1. AlGa3P3As in Pm: GFN1-xTB (tight binding) shear modulus (Hill average) 35.58 GPa, Young's modulus (Hill average) 90.69 GPa, Poisson's ratio (Hill average) 0.275, Vickers hardness (empirical estimate) 5.372 GPa, longitudinal speed of sound in a polycrystal 5.533 km/s, transverse speed of sound in a polycrystal 3.085 km/s
2. Ga3In2BAs6 in Pm: PET-OMAD-S (machine-learned potential) shear modulus (Hill average) 34.05 GPa, Young's modulus (Hill average) 86.92 GPa, highest zone-centre vibration of the computed cell 576.7 cm⁻¹, Poisson's ratio (Hill average) 0.276, Vickers hardness (empirical estimate) 5.142 GPa, longitudinal speed of sound in a polycrystal 4.488 km/s
3. SrAsP2 in P-1: PET-OMAD-S (machine-learned potential) shear modulus (Hill average) 25.96 GPa, Young's modulus (Hill average) 65.54 GPa, Poisson's ratio (Hill average) 0.262, longitudinal speed of sound in a polycrystal 4.436 km/s, transverse speed of sound in a polycrystal 2.518 km/s, elastic Debye temperature 294.1 K
4. CrMn2Ni in Fm-3m: PET-OMat-S (machine-learned potential) shear modulus (Hill average) 47.97 GPa, Young's modulus (Hill average) 128.9 GPa, elastic constant C11 159.1 GPa, elastic constant C12 126.3 GPa, elastic constant C44 94.62 GPa, Poisson's ratio (Hill average) 0.344
5. Hg2ZnMgSeTe3 in Pmm2: DFT (PBEsol) shear modulus (Hill average) 15.56 GPa, Young's modulus (Hill average) 41.81 GPa, highest zone-centre vibration of the computed cell 275.5 cm⁻¹, energy of mixing from MgZn3SeTe3 and MgHg3SeTe3 in the Pmm2 structure 7.133 meV/atom, Poisson's ratio (Hill average) 0.343, longitudinal speed of sound in a polycrystal 3.191 km/s
6. Ni2Co5Fe3 in Cm: MACE-MPA-0 (machine-learned potential) shear modulus (Hill average) 63.75 GPa, Young's modulus (Hill average) 169.6 GPa, Poisson's ratio (Hill average) 0.330, longitudinal speed of sound in a polycrystal 5.423 km/s, transverse speed of sound in a polycrystal 2.734 km/s, elastic Debye temperature 406.9 K
7. InAlSi2S6 in P312: PET-OMAD-S+D3(BJ) (machine-learned potential) shear modulus (Hill average) 22.62 GPa, Young's modulus (Hill average) 56.10 GPa, highest zone-centre vibration of the computed cell 607.2 cm⁻¹, energy of mixing from InSiS3 and AlSiS3 in the P-31m structure 6.412 meV/atom, Poisson's ratio (Hill average) 0.240
8. Al4Ga6AsN3P6 in C2: PET-OMAD-S (machine-learned potential) shear modulus (Hill average) 53.20 GPa, Young's modulus (Hill average) 135.6 GPa, highest zone-centre vibration of the computed cell 578.7 cm⁻¹, energy of mixing from Ga3Al2N2P3 and Ga3Al2As2P3 in the I-4m2 structure 5.166 meV/atom, Poisson's ratio (Hill average) 0.274, Vickers hardness (empirical estimate) 8.034 GPa